Calculated properties

r²SCAN run on B3 zinc oxide finished: mean lattice thermal conductivity at 300 K = 53.84 W/(m K), mean lattice thermal conductivity at 300 K with a single isotope of each element = 60.44 W/(m K); vs observed: ZnO (P63mc): thermal conductivity 60 W/(m K) (ceramic, 298 K, 0.5% porosity)